First-principles data

Calculations on SrMo3(BO3)4 (P1, triclinic) with r²SCAN+U yield a lattice vibrational free energy at 50 K of 97 meV per atom, a lattice vibrational free energy at 100 K of 96 meV per atom, a lattice vibrational free energy at 200 K of 89 meV per atom, a lattice vibrational free energy at 298 K of 75 meV per atom, a lattice vibrational free energy at 600 K of 5 meV per atom and a lattice vibrational free energy at 1000 K of -140 meV per atom.
With r2SCAN meta-GGA, we obtain for RbNbB2O6 (Pmn2_1, orthorhombic) (remark: signs depend on the cell's orientation) a linear electro-optic coefficient r33 of -2.23 pm/V, a linear electro-optic coefficient r13 of 1.80 pm/V, a linear electro-optic coefficient r23 of 0.74 pm/V, a linear electro-optic coefficient r51 of -0.67 pm/V and a linear electro-optic coefficient r42 of -0.28 pm/V.
With r2SCAN meta-GGA, we obtain for Ti6CN (P-31c, trigonal) a resistivity at 300 K with current parallel to a of 230 μΩ-cm and a ρ (I ∥ c) at 300 K of 270 μΩ-cm.
Calculations on HfRuIrGa (F-43m) (at 300 K) with r2SCAN meta-GGA yield a 3rd-order/2nd-order force ratio in percent for thermal displacements with classical statistics of 11, a percent of heat-carrying phonon scattering due to four-phonon processes of 9 and an off-diagonal contribution to lattice thermal conductivity in percent of 1.